| compound | space group | case | theory | remark | density of states within about 0.2 eV of the Fermi level [states/eV per atom] |
|---|---|---|---|---|---|
| dhcp Al | - | (0001)-oriented surface, 4.7 Å thick | PBE | doubtful | 0.474 |
| Si$_3$GeSn$_2$ | P3m1 | - | PBE | doubtful | 0.021 |
| Ru-Al compound Ru$_2$Al$_3$ | - | slab model of the (001) surface, ca. 14 Å thick, outermost aluminum exchanged for germanium | PBE | - | 0.256 |
| Hf-Pd-Bi compound HfPdBi | I4mm | (110)-oriented surface, 11.9 Å thick | PBE | - | 0.720 |